{"compound": "gaseous Si(CH2Ph)Cl3", "system": "name: (benzyl)trichlorosilane", "method": "r²SCAN-D4//ωB97X-D3(BJ)", "remark": "not checked against measurements", "vertical IP [eV]": 8.71, "IE_ad [eV]": 8.43, "VDE (anion) [eV]": 2.70}
{"compound": "gaseous SiMe3(iPr)", "system": "name: isopropyltrimethylsilane", "method": "PBE0-D3(BJ)//ωB97X-D3(BJ)", "remark": "not checked against measurements", "vertical IP [eV]": 9.28, "IE_ad [eV]": 8.27}
{"compound": "gaseous Rh(EtCp)2", "system": "name: bis(ethylcyclopentadienyl)rhodium", "method": "B2GP-PLYP-D3(BJ)//ωB97X-D3(BJ)", "remark": "not checked against measurements", "vertical IP [eV]": 4.44, "IE_ad [eV]": 4.24}
{"compound": "gaseous RhCp(C2Me2)(CO)", "system": "name: (2-butyne)(carbonyl)(cyclopentadienyl)rhodium", "method": "ωB97M-V//ωB97X-D3(BJ)", "remark": "not checked against measurements", "vertical IP [eV]": 7.24, "IE_ad [eV]": 6.67, "EA_ad (rearranged anion structure) [eV]": 0.08}
{"compound": "gaseous ZnMe2(PMe3)", "system": "name: dimethyl(trimethylphosphine)zinc", "method": "PBE0-D3(BJ)//ωB97X-D3(BJ)", "remark": "not checked against measurements", "vertical IP [eV]": 7.95, "IE_ad [eV]": 7.02}
{"compound": "gaseous CdH", "system": "name: cadmium monohydride", "method": "PBE0-D3(BJ)//ωB97X-D3(BJ)", "remark": "not checked against measurements", "vertical IP [eV]": 7.63, "IE_ad [eV]": 7.61, "E(neutral) − E(anion) with both at the neutral equilibrium geometry [eV]": 0.80, "AEA [eV]": 0.92, "VDE (anion) [eV]": 1.00}
{"compound": "gaseous GaMe(iPr)", "system": "name: isopropyl(methyl)gallium", "method": "ωB97M-V//ωB97X-D3(BJ)", "remark": "not checked against measurements", "vertical IP [eV]": 6.76, "IE_ad [eV]": 5.76, "E(neutral) − E(anion) with both at the neutral equilibrium geometry [eV]": 0.62, "AEA [eV]": 1.06, "VDE (anion) [eV]": 1.34}
{"compound": "gaseous WCl6", "system": "name: tungsten hexachloride", "method": "B2GP-PLYP-D3(BJ)//ωB97X-D3(BJ)", "remark": "not checked against measurements", "vertical IP [eV]": 11.09, "IE_ad [eV]": 10.13, "E(neutral) − E(anion) with both at the neutral equilibrium geometry [eV]": 3.72, "AEA [eV]": 3.96, "VDE (anion) [eV]": 4.01}
{"compound": "gaseous TiI", "system": "name: titanium monoiodide", "method": "PBE0-D3(BJ)//ωB97X-D3(BJ)", "vertical IP [eV]": 6.98}
{"compound": "gaseous TiCl2(NMe2)2", "system": "name: dichlorobis(dimethylamido)titanium", "method": "PBE0-D3(BJ)//ωB97X-D3(BJ)", "remark": "not checked against measurements", "vertical IP [eV]": 8.45, "IE_ad [eV]": 7.69, "E(neutral) − E(anion) with both at the neutral equilibrium geometry [eV]": 0.73, "AEA [eV]": 1.43, "VDE (anion) [eV]": 1.85}
{"compound": "gaseous ZnCl2(C2H4)", "system": "name: dichloro(ethylene)zinc", "method": "B2GP-PLYP-D3(BJ)//ωB97X-D3(BJ)", "remark": "not checked against measurements", "vertical IP [eV]": 10.70, "E(neutral) − E(anion) with both at the neutral equilibrium geometry [eV]": 0.12, "AEA [eV]": 1.25, "VDE (anion) [eV]": 2.37}
{"compound": "gaseous BaF2", "system": "name: barium difluoride", "method": "r²SCAN-D4//ωB97X-D3(BJ)", "remark": "not checked against measurements", "vertical IP [eV]": 10.24, "IE_ad [eV]": 9.77, "E(neutral) − E(anion) with both at the neutral equilibrium geometry [eV]": 0.48, "AEA [eV]": 0.53, "VDE (anion) [eV]": 0.59}
{"compound": "gaseous Zr(MeCp)2(OMe)", "system": "name: methoxobis(methylcyclopentadienyl)zirconium", "method": "PBE0-D3(BJ)//ωB97X-D3(BJ)", "remark": "not checked against measurements", "vertical IP [eV]": 5.47, "IE_ad [eV]": 5.41}
{"compound": "gaseous SnHCl3", "system": "name: trichlorohydridotin", "method": "CCSD(T)//ωB97X-D3(BJ)", "remark": "not checked against measurements", "vertical IP [eV]": 11.94, "IE_ad [eV]": 11.06, "E(neutral) − E(anion) with both at the neutral equilibrium geometry [eV]": 0.37, "AEA [eV]": 1.76, "VDE (anion) [eV]": 3.17}
{"compound": "gaseous SiHBrI", "system": "name: bromoiodosilyl radical", "method": "ωB97M-V//ωB97X-D3(BJ)", "remark": "not checked against measurements", "vertical IP [eV]": 8.35, "E(neutral) − E(anion) with both at the neutral equilibrium geometry [eV]": 1.85, "AEA [eV]": 2.77, "VDE (anion) [eV]": 3.35}
{"compound": "gaseous AlMe(OiPr)", "system": "name: isopropoxo(methyl)aluminium", "method": "CCSD(T)//ωB97X-D3(BJ)", "remark": "not checked against measurements", "vertical IP [eV]": 7.19, "IE_ad [eV]": 6.27, "E(neutral) − E(anion) with both at the neutral equilibrium geometry [eV]": 0.90, "AEA [eV]": 1.22, "VDE (anion) [eV]": 1.47}